rev-vdW-DF2//r2SCAN+rVV10 gives H2 adsorbed on a full inhibitor layer of trimethoxy(phenyl)silane (bound by SiPh(OMe)3 → SiC8H11O2* + CH3O*; 1.1 per nm²) on bare TiN(100) surface (A = 1.78 nm² per cell) (remark: r2SCAN+rVV10 missed its lab check on layers' densities and losses) a molecular ΔE_ads (negative for binding) of -0.13 eV.

r2SCAN+rVV10 gives tetrakis(dimethylamido)hafnium adsorbed on a full inhibitor layer of isopropanol (bound by iPrOH + OH* → C3H7O* + H2O; 5.0 per nm²) on a-HfO2 with an OH site density of 6.7 sites/nm² (A = 1.19 nm² per cell) (remark: not checked against measurements; one patch of a glass that a learned potential made) a molecular ΔE_ads (negative for binding) of -0.74 eV.